First-principles data

According to HSE06, Y on Hf's site next to interstitial Li in monoclinic HfO2 (space group P21/c) (charge +1, spin 1/2, about C1 symmetry, nucleus: Li with 5 O at 1.80 to 2.19 Å and 3 Hf at 2.43 to 2.81 Å, part of the defect, 5.15 Å from the atom with the most spin) (remark: a lower, rearranged state exists) has an A(⁷Li) principal value (smallest in magnitude) of -0.21 MHz, a ⁷Li principal hyperfine coupling constant of intermediate magnitude of -0.25 MHz and a ⁷Li principal hyperfine coupling constant of largest magnitude of 0.39 MHz.